First-principles data

formula & space group & case & measured & theory & remark & result \\
\hline
zinc-blende BeTe & - & under uniaxial strain of +2% in the [111] direction & - & mBJ & - & electron band mass 0.41 mₑ \\
hcp Mg & P63/mmc & at 1 GPa & Mg (hcp, P63/mmc) at ambient pressure: highest zone-centre phonon = 7.23 THz (290 K, Γ3+ mode, from force-constant fit to measured phonon data) & DFT-PBEsol & without LO-TO splitting & highest Γ-point phonon frequency 263 cm^-1 \\